DFT-r2SCAN run on kurgantaite SrCaB5O9Cl·H2O finished: max. longitudinal piezo coefficient e = 1.02 C/m2, maximum longitudinal piezoelectric strain coefficient = 9.6 pC/N, maximum piezoelectric strain constant in shear = 18.2 pC/N, magnitude of the piezoelectric charge constant under hydrostatic pressure = 6.5 pC/N, maximum longitudinal g coefficient = 111 mV m/N, maximum thickness-mode electromechanical coupling coefficient k_t² = 9.9 %
HSE06+SOC run on Cu2ZnSiTeS3 (No. 8), holes finished: maximum PF/τ at 300 K = 20 ×10¹⁰ W/(m K² s), maximum PF/τ at 600 K = 39 ×10¹⁰ W/(m K² s), maximum PF/τ at 900 K = 53 ×10¹⁰ W/(m K² s)